At the DFT-LDA level, Ga2PN in C2/m (remark: doubtful: it includes the strain energy of another functional's geometry) shows an excess enthalpy over a mechanical mixture of R-3m GaP and R-3m GaN of -24.97 meV/atom.